a-Al$_{0.6}$Si$_{0.4}$O$_{1.7}$/SiGe heterojunction
functional: dielectric-dependent PBE0
remark: a learned potential made the glass; this method failed its lab check
computed insulator gap: 8.140 eV

a-Y$_{0.8}$Si$_{0.2}$O$_{1.6}$/4H-SiC heterojunction
functional: dielectric-dependent PBE0
remark: a learned potential made the glass
computed insulator gap: 6.270 eV